* ZrTi3N4 (Cmmm), neutral N vacancy: r2SCAN neutral vacancy formation energy E_f for the highest-electronegativity element 2.98 eV, change in net magnetic moment per vacancy 0.00 Bohr magnetons
* ZrAl4C4 (P-3m1), neutral C vacancy: r2SCAN neutral vacancy formation energy E_f for the highest-electronegativity element 0.44 eV, change in net magnetic moment per vacancy 0.00 Bohr magnetons
* Zr₅BN₄ (#87), neutral vacancy on the N sublattice: r2SCAN neutral vacancy formation energy E_f for the highest-electronegativity element 3.62 eV, change in net magnetic moment per vacancy 0.00 Bohr magnetons
* wolframite-type ScTaO4 (P2/c), neutral O vacancy: r2SCAN neutral vacancy formation energy E_f for the highest-electronegativity element 6.57 eV, change in net magnetic moment per vacancy 0.00 Bohr magnetons